Simulation summary

At the r2SCAN with HSE06 band edges level, the point defect Si(Ga) in Sr₂GaTaO₆ in I4/m (remark: further charges may be stable) shows a number of unpaired spins in charge state +1 of 0.00 and a number of unpaired spins in charge state 0 of 1.
According to r2SCAN+rVV10 with HSE06 band edges, the point defect N(O) in SI₂O₆ in C2/c (site 8f at 0.22 0.49 0.14) has a photoluminescence linewidth at 300 K for recombination of a conduction-band electron with the defect in charge state 0 of 0.60 eV.
At the r2SCAN level, the (0001) surface of YNiAl in P-62m (ending in Ni2Al3 over Y3Ni) shows a workfunction of 4.31 eV.
According to r2SCAN with HSE06 band edges, Zr on Sc's site in scheelite-type ScVO4 in I41/a (remark: further charges may be stable) has a FWHM at 300 K of the luminescence from hole capture by a centre of charge 0 of 0.60 eV.
According to r2SCAN with HSE06 band edges, interstitial S in HgZn2S3 in Fdd2 has a (1+/2+) CTL above the VBM of 0.26 eV, a (1+/2+) CTL below the CBM of 1.85 eV, a (0/1+) CTL above the VBM of 0.59 eV and a (0/1+) CTL below the CBM of 1.51 eV.
According to r2SCAN+rVV10 with HSE06 band edges, the point defect Liᵢ in CsOH·3H₂O in P2₁/c (remark: further charges may be stable) has a (0/1+) CTL above the VBM of 6.27 eV and a (0/1+) CTL below the CBM of 0.24 eV.
At the r2SCAN level, the (0 0 1) facet of La₂Fe₂Si₂C in C2/m (terminated by La over Si) shows a workfunction of 2.50 eV.
According to r2SCAN with HSE06 band edges, the point defect Cr(Zr) in HfZrO₄ in Cmmm has a (2-/1-) CTL above the VBM of 4.70 eV and a (2-/1-) CTL below the CBM of 0.60 eV.
According to r2SCAN, the (1 1 0) facet of Heusler Co₂MnGa in Fm3̄m (terminated by Co₂MnGa over Co₂MnGa) has a local moment on the manganese atoms nearest the surface of 3.45 Bohr magnetons and a local moment on the cobalt atoms nearest the surface of 1.56 Bohr magnetons.
At the r2SCAN+rVV10 with HSE06 band edges level, S on Sb's site in stibnite Sb2S3 in Pnma (site 4c at 0.03 0.25 0.17) (remark: further charges may be stable) shows a (1-/1+) CTL above the VBM of 0.58 eV and a (1-/1+) CTL below the CBM of 1.24 eV.
According to HSE06, the V(Hf)–V(O) complex in hafnon (HfSiO₄) (remark: v_Hf–v_O(-4) may not be converged) has a (4-/3-) CTL above the VBM of 4.80 eV and a (4-/3-) CTL below the CBM of 2.44 eV.
At the DD-RSH-CAM level, the point defect V(Se) in SrCuSeF in P4/nmm shows a (0/2+) CTL above the VBM of 1.12 eV, a (0/2+) CTL below the CBM of 2.32 eV, a (1-/0) CTL above the VBM of 3.10 eV, a (1-/0) CTL below the CBM of 0.35 eV, a (2-/1-) CTL above the VBM of 3.37 eV and a (2-/1-) CTL below the CBM of 0.07 eV.
According to HSE06, the Pt(Si)–Fᵢ complex in Si has a pair binding energy (positive = bound) for Pt(Si)⁰ + Fᵢ¹⁺ → (Pt(Si)-Fᵢ)¹⁺ of 0.82 eV, a pair binding energy (positive = bound) for Pt(Si)¹⁻ + Fᵢ¹⁺ → (Pt(Si)-Fᵢ)⁰ of 0.98 eV and a pair binding energy (positive = bound) for Pt(Si)⁰ + Fᵢ¹⁻ → (Pt(Si)-Fᵢ)¹⁻ of 1.00 eV.
According to DD-RSH-CAM, the point defect V(N) in MgGeN₂ in Cm (site 2a at 0.44 0 0.8) (remark: further charges may be stable) has a (0/1+) CTL above the VBM of 3.12 eV and a (0/1+) CTL below the CBM of 0.28 eV.
At the r2SCAN with HSE06 band edges level, the point defect V(Bi) in BiRuSe in P2₁/c (in the growth that favours it most) (remark: further charges may be stable) shows an E_form (EF at midgap) of 2.60 eV.
According to r2SCAN with HSE06 band edges, Li on Sr's site in SrGa2Si2O8 in P21/c (in the growth that favours it most) (remark: further charges may be stable) has a defect formation energy at the valence band maximum (q = +1) of 3.35 eV, a defect formation energy at the valence band maximum (q = 0) of 2.63 eV and a defect formation energy at the valence band maximum (q = -1) of 4.37 eV.